Calculated properties

| Crystal | System | Functional | Remark | Ga 2p BE shift vs. mean Ga BE of the defect-free film [eV] |
|---|---|---|---|---|
| a-In-Ga-O (cation ratio In:Ga = 1:1) | Ga atom (with a share of the trapped electrons; neighbours O at 1.86, 1.89 and 1.95 Å; nearest metal In at 2.95 Å; 1.62 Å from the defect) at an O vacancy (charge 0; the missing O was bonded to 2 In and 1 Ga; nearest metals Ga at 1.6 Å, In at 2.0 Å, In at 2.3 Å, In at 3.6 Å and In at 3.7 Å) | LAK ΔSCF on r2SCAN geometries | not checked against measurements; a learned potential made the glass | -0.43 |